First-principles data

the fourth transition state in the aqueous cleavage of the Al-O bond of Al(OH)2(H2O)-OSi(OH)3 (a cluster model of a silicate of Al) by HF2⁻ with NH4⁺, 3 further explicit waters, etchant at 1 mol/L, its parts already together, a path on which the metal first binds the new group; at this point: Al-O breaks | ωB97M-V/SMD//B3LYP-D4 | WBI of the Al–O bond to the leaving group 0.14 | IAO atomic charge at the Al centre 1.56 e | IAO partial charge of the leaving oxygen atom -0.88 e
first intermediate in the aqueous cleavage of the Al-O bond of Al(OH)2(H2O)-OSi(OH)3 (a cluster model of a silicate of Al) by NH2OH (by its O), 3 further explicit waters, etchant at 1 mol/L, a path on which the metal first binds the new group; at this point: with the bond whole and a new group other than water on the metal | ωB97M-V/SMD//B3LYP-D4 | WBI of the Al–O bond to the leaving group 0.58 | IAO atomic charge at the Al centre 1.52 e | IAO partial charge of the leaving oxygen atom -1.07 e
aqueous [C2H8AlO8]⁺ (SMILES O=C1[O][Al+:1](<-[OH2])(<-[OH2])(<-[OH2])(<-[OH2:2])[O]C1=O, between its mapped atoms), before any attack | ωB97M-V/SMD//B3LYP-D4 | WBI of the Al–O bond to the leaving group 0.36 | IAO atomic charge at the Al centre 1.53 e | IAO partial charge of the leaving oxygen atom -0.69 e | HOMO energy -10.203 eV | lowest virtual orbital energy εL (possibly a diffuse state) 0.404 eV
third transition state in the aqueous cleavage of the Al-O bond of Al(OH)2(H2O)-OSi(OH)3 (a cluster model of a silicate of Al) by HO2⁻ (keeping its O-O bond), 3 further explicit waters, etchant at 1 mol/L, a path on which the metal first binds the new group; at this point: Al-O breaks | ωB97M-V/SMD//B3LYP-D4 | WBI of the Al–O bond to the leaving group 0.13 | IAO atomic charge at the Al centre 1.49 e | IAO partial charge of the leaving oxygen atom -0.89 e
the third transition state in the aqueous cleavage of the Al-O bond of Al(OH)2(H2O)-OSi(OH)3 (a cluster model of a silicate of Al) by acetic acid, 3 further explicit waters, etchant at 1 mol/L, a path on which the metal first binds the new group; at this point: Al-O breaks | ωB97M-V/SMD//B3LYP-D4 | WBI of the Al–O bond to the leaving group 0.08 | IAO atomic charge at the Al centre 1.55 e | IAO partial charge of the leaving oxygen atom -0.90 e
first transition state encountered when aqueous F⁻ breaks the Al-O bond of AlF2(H2O)-OAl(OH)2(H2O) (a cluster representing Al2O3), 3 further explicit waters, etchant at 1 mol/L, a path on which the metal first binds the new group; at this point: Al-F forms and H transfer | ωB97M-V/SMD//B3LYP-D4 | WBI of the Al–O bond to the leaving group 0.43 | IAO atomic charge at the Al centre 1.56 e | IAO partial charge of the leaving oxygen atom -0.92 e | Wiberg bond index (WBI) for the incipient Al–F bond 0.17
the second intermediate in the aqueous cleavage of the Al-O bond of AlF2(H2O)-OAl(OH)2(H2O) (a cluster model of Al2O3) by HF2⁻, 3 further explicit waters, etchant at 1 mol/L, a path on which the metal first binds the new group; at this point: with the bond whole and a new group other than water on the metal | ωB97M-V/SMD//B3LYP-D4 | WBI of the Al–O bond to the leaving group 0.32 | IAO atomic charge at the Al centre 1.51 e | IAO partial charge of the leaving oxygen atom -0.89 e
the second intermediate in the aqueous cleavage of the Al-O bond of Al(OH)2(H2O)-OSi(OH)3 (a cluster model of a silicate of Al) by HCl, 3 further explicit waters, etchant at 1 mol/L, its parts already together, a path on which the metal first binds the new group; at this point: with the bond whole and a new group other than water on the metal | ωB97M-V/SMD//B3LYP-D4 | WBI of the Al–O bond to the leaving group 0.30 | IAO atomic charge at the Al centre 1.38 e | IAO partial charge of the leaving oxygen atom -0.87 e | Wiberg bond index (WBI) for the new Al-Cl bond 0.63